Computed values

Crystal  Symmetry  Case  Method  Total magnetic moment per cell [μB]  Largest atomic spin magnetic moment [μB]
Na₂CdPbO₄  P2/m  v(Na)⁰ (site 2 of 2), 32-atom supercell  DFT (PBEsol)  1  0.118